{"formula": "F5 Fe1 Pb1", "sg": "C2/c, no. 15", "xc": "a study of an altermagnet's splitting in HSE06 (with r2SCAN+U's k-mesh correction)", "average altermagnetic spin splitting (HSE06) [eV]": 0.098}
{"formula": "Be2 F5 Na1", "sg": "C2, no. 5", "xc": "HSE06", "theoretical minimum direct band gap [eV]": 9.25}
{"formula": "Ga1 Ru1 Ti1 V1", "sg": "F-43m, no. 216", "xc": "r2SCAN", "formation energy from the elements [eV per atom]": -0.5}
{"formula": "cubic BaSnO3", "sg": "Pm-3m", "xc": "an optimally tuned hybrid (PBE-based)", "optimally tuned short-range exact-exchange fraction [%]": 24.8, "WF spread Ω for the orbital used to tune the hybrid [Å²]": 1.61}
{"formula": "La1 Sb1 Sc1", "sg": "I4/mmm, no. 139", "case": "spin polarization neglected", "xc": "r2SCAN", "V/N [Å³ per atom]": 29}
{"formula": "CsH2P3O9", "sg": "P1", "xc": "DD-r2SCANH with spin-orbit coupling", "smallest vertical gap relative to the band gap E_g, both from DD-r2SCANH [eV]": 0.02}
{"formula": "Ba1 O4 U1", "sg": "P21/c, no. 14", "xc": "r2SCAN", "V/N [Å³ per atom]": 17}
{"formula": "C1 Cr2 Si2 Y1", "sg": "P4/mmm, no. 123", "case": "spin polarization neglected", "xc": "r2SCAN", "formation energy from the elements [eV per atom]": -0.4}